DFT-LDA run on ordered PtS0.5Te0.5, v_S^{0} defect in a sheet, simulation box of 36 atoms finished: z_max − z_min of the atomic positions = 4.071 Å, mean radial displacement of the defect's first coordination shell (positive outward) = 0.173 Å, largest displacement of a host atom = 0.173 Å
GGA-PBE run on Mo1 Nb1 (space group #141), (110)-oriented surface, 9.0 Å thick film finished: E_vac − E_F = 4.03 eV
GGA-PBEsol run on Al6 Co1 Ni1 Ru4 (space group #65), Co_Al^{0} defect (14-fold site), simulation box of 36 atoms finished: near-Fermi-level density of states (DOS, window half-width ≈ 0.4 eV) = 0.616 states/eV per atom, electron spin polarization in an energy window around E_F = -15.81 %, total spin moment m_s of the cell = 2.868 μ_B, largest single-site spin moment (m_max) = 1.439 μ_B
GGA-PBEsol run on ordered Sn0.5Ge0.5 (space group #8), Sb_Ge defect (site 1 of 5), sublattice concentration 1/15 finished: ΔE_sub = 0.27 eV
PET-MAD-S 1.6 (machine-learned potential) run on Li1 Sb1 (space group #123), Sb_Li^{0} defect, 32-atom cell, Li-rich growth conditions finished: energy of formation = 3.12 eV
GGA-PBEsol run on Ge1 Si2 Sn3 (space group #156) finished: lattice constant a = 4.265 Å, lattice constant c = 10.42 Å
r2SCAN meta-GGA run on c-boron nitride finished: theoretical energy band gap = 4.98 eV; vs experiment: band gap = 6.1 eV (zinc blende, indirect)
PBEsol+SOC run on Pd1 Pt3 Si4 (space group #6), As_Si defect (site 1 of 4), As doping level: 25% finished: near-Fermi-level density of states (DOS, window half-width ≈ 0.4 eV) = 0.337 states/eV per atom
GGA-PBEsol run on ordered CdS0.5Se0.5 (space group #115), P_Se defect, sublattice concentration 1/8 finished: ΔE_sub = 2.10 eV
DFT-LDA run on WAl5 (space group P6322) finished: theoretical energy band gap = 0.00 eV
GGA-PBEsol run on Cs4PF (space group Pmn21), (100) surface, 11.4 Å film finished: near-Fermi-level density of states (DOS, window half-width ≈ 0.2 eV) = 0.329 states/eV per atom
r2SCAN+D3(BJ) run on rock-salt lanthanum monoselenide (space group #225), (110)-oriented surface, 8.5 Å thick film finished: E_vac − E_F = 2.31 eV
RPBE run on wurtzite GaAs (space group P63mc), (11-20) surface, 8.1 Å film finished: theoretical E_g^dir = 1.726 eV; vs experiment: bulk GaAs (cubic, F-43m): band gap = 1.42 eV (direct)
GGA-PBE run on Zn2InAl3O8 (space group Cm), Cu substituting for Zn (site 2 of 2), 1 in 4 finished: lattice constant a = 17.29 Å, b-axis lattice constant = 3.170 Å, lattice constant c = 5.532 Å, average of the 4 shortest interatomic distances from the doping site = 1.984 Å, change in average atomic volume = -0.138 %
PET-OMAD-S (machine-learned potential) run on Ga1 In1 S3 (space group #161) (remark: without LO-TO splitting) finished: maximum zone-center phonon frequency (no LO-TO splitting) = 359 cm^-1
DFT-LDA run on Al2 Au1 Cu1 (space group #11), (001)-oriented surface, 12.6 Å thick film (remark: doubtful) finished: near-Fermi-level density of states (DOS, window half-width ≈ 0.2 eV) = 0.313 states/eV per atom